First-principles data

rhombohedral InScO3 [R-3], F-for-O substitution, at the chemical potential limit most favorable to the defect; r2SCAN with HSE06 band edges; formation energy with Fermi level in mid gap: -0.33 eV